Computed values

Mn$_7$F$_{16}$ [R$\bar{3}$, rhombohedral] by r²SCAN+U => max. atomic moment 4.16 μB, spontaneous magnetization 0.00 T, energy change from FM to the most stable non-FM ordering -3 meV per magnetic atom
Sc2Mo [Cmme] by r2SCAN => max. atomic moment 1.02 μB, spontaneous magnetization 0.00 T, magnitude of the spin polarization at the Fermi level 0.00 %, energy change from FM to the most stable non-FM ordering -31 meV per magnetic atom
CuZn2(AsO4)2 [P-1] by HSE06 (remark: the magnetic order is undecided) => max. atomic moment 0.76 μB, spontaneous magnetization 0.00 T, energy change from FM to the most stable non-FM ordering 0.0 meV per magnetic atom
Bi31RhO32Se16 [P4mm] by r2SCAN => max. atomic moment 2.16 μB, spontaneous magnetization 0.00 T, energy change from FM to the most stable non-FM ordering -5 meV per magnetic atom